{"compound": "Al(CH3)/Mo(321)", "method": "r2SCAN+rVV10//rev-vdW-DF2", "remark": "the same calculation in rev-vdW-DF2 missed its lab check", "E_f [reference phases: Al(s), CH4(g), H2(g)] [eV]": -1.28}
{"compound": "Cl_i in a-In-Zn-O (In:Zn = 5:1)", "system": "at a site where it rests at charge -1 as a chloride ion, with Cl bonded to In at 2.57 Å, In at 2.68 Å, In at 2.95 Å, Fermi level at the conduction band minimum, against ½Cl2", "method": "HISS", "remark": "a learned potential made the glass; not checked against measurements; one site in one model", "energy of formation for charge state -1 [eV]": -0.53}
{"compound": "N adatom on Al-terminated RuAl(100)", "method": "rev-vdW-DF2", "remark": "this method missed its lab check", "formation energy ΔE_f with respect to gaseous NH3 and H2 [eV]": 0.23}
{"compound": "SiHF2* on Ni/Si-terminated NiSi(111)", "method": "RPBE//rev-vdW-DF2", "remark": "the same calculation in rev-vdW-DF2 missed its lab check", "formation energy (gas-phase references: HF, SiH4, H2) [eV]": -2.66}
{"compound": "surface-bound Ta(CO)4 on silicon-terminated TaSi2(10-12)", "method": "r2SCAN+rVV10//rev-vdW-DF2", "remark": "the same calculation in rev-vdW-DF2 missed its lab check; the surface itself rearranges", "formation energy relative to Ta(s), CH4(g), H2O(g) and H2(g) [eV]": 7.01}
{"compound": "SiO2/Si(110) interface with a nearby oxygen vacancy", "system": "4.7 Å into the amorphous SiO2 from interface 2, at a site bonded to 2 Si, Fermi level at the VBM of Si, against O2 molecules", "method": "HISS", "remark": "one site in one model; not checked against measurements", "formation energy for a defect charge of +2 [eV]": 7.09, "formation energy for a defect charge of +1 [eV]": 7.84, "formation energy for a defect charge of 0 [eV]": 5.50}
{"compound": "HCOO/Rh(211)", "method": "r2SCAN+rVV10//rev-vdW-DF2", "remark": "the same calculation in rev-vdW-DF2 missed its lab check; the slab's lower magnetic state isn't used", "formation energy (gas-phase references: H2O, CH4, H2) [eV]": 0.77}
{"compound": "SiC adsorbed on Si-terminated tetragonal WSi2(112)", "method": "rev-vdW-DF2", "remark": "this method missed its lab check; the surface itself rearranges", "formation energy (gas-phase references: CH4, SiH4, H2) [eV]": 1.26}
{"compound": "CCOH/Ru(0001)", "method": "rev-vdW-DF2", "remark": "this method missed its lab check", "formation energy (gas-phase references: CH4, H2O, H2) [eV]": 2.47}
{"compound": "nitrogen incorporated in place of oxygen in an amorphous oxide of In, Ga and Zn in the atomic ratio 1:4:1", "system": "at an O site originally bonded to Ga at 1.82 Å, Ga at 1.83 Å, Zn at 2.02 Å, Fermi level at the conduction band minimum, against ½N2 and ½O2", "method": "DD-PBE0", "remark": "a learned potential made the glass; not checked against measurements, and a related check on crystals missed; one site in one model", "energy of formation for charge state -1 [eV]": 3.36}
{"compound": "CH2N adsorbed on Si-terminated TiSi(210) (axes b < c < a)", "method": "rev-vdW-DF2", "remark": "this method missed its lab check", "formation energy (gas-phase references: CH4, NH3, H2) [eV]": 0.64}
{"compound": "Ti(NH)F4* on N/Ti-terminated TiN(100)", "method": "rev-vdW-DF2", "remark": "this method missed its lab check", "formation energy relative to Ti(s), HF(g), NH3(g) and H2(g) [eV]": -8.95}
{"compound": "interstitial O in amorphous In-Zn oxide (In:Zn = 1:2)", "system": "at a site where it rests at charge 0 as a peroxide ion, with O bonded to Zn at 2.04 Å, Zn at 2.05 Å, Zn at 2.11 Å, and O bonded to Zn at 2.01 Å, Zn at 2.02 Å, Fermi level at the conduction band minimum, against ½O2", "method": "HSE", "remark": "a learned potential made the glass; not checked against measurements, and a related check on crystals missed; one site in one model", "energy of formation for charge state 0 [eV]": 0.38, "energy of formation for charge state -2 [eV]": -0.07}
{"compound": "B2* on Al/Sc-terminated Al3Sc(111)", "method": "r2SCAN+rVV10//rev-vdW-DF2", "remark": "the same calculation in rev-vdW-DF2 missed its lab check; the surface itself rearranges; an adsorbed atom has sunk below the surface", "formation energy ΔE_f with respect to gaseous BH3 and H2 [eV]": -1.52}
{"compound": "Pt(CH3)3/Pt(111)", "method": "rev-vdW-DF2", "remark": "this method missed its lab check", "E_f [reference phases: Pt(s), CH4(g), H2(g)] [eV]": 1.71}
{"compound": "TiCpCl2 adsorbed on Si-terminated C54-TiSi2(111)", "method": "rev-vdW-DF2", "remark": "this method missed its lab check", "formation energy relative to Ti(s), CH4(g), HCl(g) and H2(g) [eV]": 1.27}
{"compound": "amorphous InGaZnO4 with one O atom replaced by N", "system": "at an O site originally bonded to Zn at 1.97 Å, In at 2.06 Å, In at 2.20 Å, In at 2.21 Å, Fermi level at the conduction band minimum, against ½N2 and ½O2", "method": "HSE", "remark": "a learned potential made the glass; not checked against measurements, and a related check on crystals missed; one site in one model", "energy of formation for charge state +1 [eV]": 6.60, "energy of formation for charge state -1 [eV]": 3.76}
{"compound": "an interstitial N2 molecule in amorphous In-Ga-Zn oxide (In:Ga:Zn = 10:1:1)", "system": "at a site beside a void where it rests at charge 0 as an N2 molecule, with N bonded to no metal, and N bonded to no metal, Fermi level at the conduction band minimum, against N2 gas", "method": "HSE", "remark": "a learned potential made the glass; not checked against measurements; without dispersion; one site in one model", "energy of formation for charge state 0 [eV]": 1.50}
{"compound": "CH2CCHCCH2* on Al/Rh-terminated RhAl(110)", "method": "optB88-vdW//rev-vdW-DF2", "remark": "the same calculation in rev-vdW-DF2 missed its lab check", "formation energy ΔE_f with respect to gaseous CH4 and H2 [eV]": 5.33}
{"compound": "SiCH3 adsorbed on Si-terminated NbSi2(10-12)", "method": "optB88-vdW//rev-vdW-DF2", "remark": "the same calculation in rev-vdW-DF2 missed its lab check", "formation energy (gas-phase references: CH4, SiH4, H2) [eV]": -0.49}
{"compound": "IrH(PF3)3* on Al/Ir-terminated IrAl(110)", "method": "optB88-vdW//rev-vdW-DF2", "remark": "the same calculation in rev-vdW-DF2 missed its lab check", "formation energy relative to Ir(s), HF(g), PH3(g) and H2(g) [eV]": -8.50}
{"compound": "H adsorbed on the Co/Si-terminated CoSi(100) surface with 15.4 preadsorbed Si atoms per nm²", "system": "1.17 nm² cell", "method": "rev-vdW-DF2", "remark": "this method missed its lab check on clean surfaces; the surface itself rearranges; the layer rearranges into a higher form than its reference, and a lower one may exist", "formation energy relative to H2(g) [eV]": -0.42, "change in E_ads with respect to the pristine surface (positive = less strongly bound) [eV]": -0.20}
{"compound": "surface-bound SiCl2CH2CHCH2 on silicon-terminated NiSi2(111)", "method": "RPBE//rev-vdW-DF2", "remark": "the same calculation in rev-vdW-DF2 missed its lab check", "formation energy w.r.t. CH4(g) + SiH4(g) + HCl(g) + H2(g) [eV]": 1.48}
{"compound": "O_i in a-In-Ga-O (In:Ga = 1:2)", "system": "at a site where it rests at charge 0 as a peroxide ion, with O bonded to Ga at 1.88 Å, Ga at 2.12 Å, and O bonded to Ga at 2.00 Å, Ga at 2.01 Å, Fermi level at the conduction band minimum, against ½O2", "method": "HSE", "remark": "a learned potential made the glass; not checked against measurements, and a related check on crystals missed; one site in one model; includes a lasting rearrangement of the glass", "energy of formation for charge state -2 [eV]": -1.94}
{"compound": "CCHCHCHCCHC/Ni(111)", "method": "rev-vdW-DF2", "remark": "this method missed its lab check", "formation energy ΔE_f with respect to gaseous CH4 and H2 [eV]": 7.89}
{"compound": "CH3CH(CH3)O adsorbed on the Al-terminated (110) surface of γ-TiAl", "method": "optB88-vdW//rev-vdW-DF2", "remark": "the same calculation in rev-vdW-DF2 missed its lab check", "formation energy (gas-phase references: CH4, H2O, H2) [eV]": 0.47}
{"compound": "oxygen vacancy in amorphous indium–gallium–zinc oxide (In:Ga:Zn atomic ratio 1:1:2)", "system": "mean over 3 sites with 1 Ga + 2 Zn around the O site, Fermi level at the conduction band minimum, against ½O2", "method": "HSE", "remark": "a learned potential made the glass; not checked against measurements", "energy of formation for charge state +2 [eV]": 3.66}
{"compound": "CCHCHCHC* on Al/Ni-terminated NiAl(110)", "method": "RPBE//rev-vdW-DF2", "remark": "the same calculation in rev-vdW-DF2 missed its lab check", "formation energy ΔE_f with respect to gaseous CH4 and H2 [eV]": 7.79}
{"compound": "Si atom adsorbed on the W(110) surface", "method": "optB88-vdW//rev-vdW-DF2", "remark": "the same calculation in rev-vdW-DF2 missed its lab check", "formation energy ΔE_f with respect to gaseous SiH4 and H2 [eV]": -1.15}
{"compound": "SiHCl/Cu(111)", "method": "optB88-vdW//rev-vdW-DF2", "remark": "the same calculation in rev-vdW-DF2 missed its lab check", "formation energy (gas-phase references: SiH4, HCl, H2) [eV]": -1.08}
{"compound": "Ta((CH3)3CN)(HN(CH3)2)(NH2) adsorbed on N-terminated ε-TaN(10-11)", "method": "optB88-vdW//rev-vdW-DF2", "remark": "the same calculation in rev-vdW-DF2 missed its lab check", "formation energy relative to Ta(s), CH4(g), NH3(g) and H2(g) [eV]": -0.20}
{"compound": "CHCHCHCC adsorbed on Ni-terminated δ-Ni2Si(100) (axes b < a < c)", "method": "RPBE//rev-vdW-DF2", "remark": "the same calculation in rev-vdW-DF2 missed its lab check", "formation energy ΔE_f with respect to gaseous CH4 and H2 [eV]": 8.32}